When the vanadium interstitial in zinc-blende Si0.5Ge0.5 (an ordered alloy, net spin 3 μB at charge +2 and 4 μB at charge +1) is calculated with HISS (remark: such values missed their lab check), the vertical transition energy for radiative electron capture, initial charge state +2 is 0.76 eV, the vertical defect-to-conduction-band transition energy, initial charge +1 is 0.80 eV, the Eem for hole capture at q = +1 (vertical, if radiative) is 0.55 eV and the vertical valence-band-to-defect transition energy, initial charge +2 is 0.59 eV. We ran DFT-r2SCAN on a C–H defect pair (C_O–H_i) in monoclinic hafnium(IV) oxide (on the O site with 4 Hf neighbours at a mean 2.20 Å, net spin 1 μB at charge -2 and 0 μB at charge -3) (remark: one charge is never the lowest (negative U); the pair isn't bound at some charges; the host also self-traps holes; such energies were too low in their lab check) and found that its Eem for hole capture at q = -3 (vertical, if radiative) is 1.55 eV and its vertical valence-band-to-defect transition energy, initial charge -2 is 3.37 eV. We ran DFT-HSE06 on Al at the Si position in hafnon (hafnium(IV) silicate) (net spin 2 μB at charge +1 and 1 μB at charge 0) (remark: the same atoms are lower as another defect; such energies were too low in their lab check) and found that its vertical transition energy for radiative electron capture, initial charge state +1 is 6.04 eV and its vertical valence-band-to-defect transition energy, initial charge +1 is 1.20 eV. We ran DD-r²SCAN on a H–O defect pair (H_i–O_i) in β-trisilicon tetranitride (net spin 1 μB at charge -2 and 0 μB at charge -3, in a metastable form at charge -2) (remark: one charge is never the lowest (negative U); the pair isn't bound at some charges; such values missed their lab check) and found that its vertical transition energy for radiative electron capture, initial charge state -2 is 1.77 eV, its vertical defect-to-conduction-band transition energy, initial charge -3 is 5.13 eV, its Eem for hole capture at q = -3 (vertical, if radiative) is 1.82 eV and its vertical valence-band-to-defect transition energy, initial charge -2 is 5.18 eV. We ran HISS on Re at the Ga position in InGaZnO4 (indium gallium zinc oxide) (space group No. 10) (with its cations ordered, net spin 1 μB at charge +3 and 2 μB at charge +2) (remark: such values missed their lab check) and found that its vertical transition energy for radiative electron capture, initial charge state +3 is 1.45 eV, its vertical defect-to-conduction-band transition energy, initial charge +2 is 3.69 eV, its Eem for hole capture at q = +2 (vertical, if radiative) is 0.36 eV and its vertical valence-band-to-defect transition energy, initial charge +3 is 2.59 eV. When B on Si's site next to a vacancy of Si in diamond cubic Si (space group Fd-3m) (net spin 1 μB at charge 0 and 2 μB at charge -1) is calculated with DFT-r2SCAN (remark: the spin is unsure; such energies were too low in their lab check), the vertical transition energy for radiative electron capture, initial charge state 0 is 0.08 eV, the vertical defect-to-conduction-band transition energy, initial charge -1 is 0.39 eV, the Eem for hole capture at q = -1 (vertical, if radiative) is 0.38 eV and the vertical valence-band-to-defect transition energy, initial charge 0 is 0.70 eV. When a Si vacancy defect in α-quartz silicon(IV) oxide (space group No. 154) (net spin 1 μB at charge -1 and 0 μB at charge -2, in a metastable form at charge -1) is calculated with HISS (remark: one charge is never the lowest (negative U); such values missed their lab check), the vertical transition energy for radiative electron capture, initial charge state -1 is 2.80 eV, the vertical defect-to-conduction-band transition energy, initial charge -2 is 5.69 eV, the Eem for hole capture at q = -2 (vertical, if radiative) is 3.29 eV and the vertical valence-band-to-defect transition energy, initial charge -1 is 6.17 eV. We ran DD-r²SCAN on a substitutional Hg atom in Ge (germanium) (net spin 1 μB at charge -1 and 0 μB at charge -2) (remark: such values missed their lab check) and found that its vertical transition energy for radiative electron capture, initial charge state -1 is 0.34 eV, its vertical defect-to-conduction-band transition energy, initial charge -2 is 0.42 eV, its Eem for hole capture at q = -2 (vertical, if radiative) is 0.29 eV and its vertical valence-band-to-defect transition energy, initial charge -1 is 0.37 eV.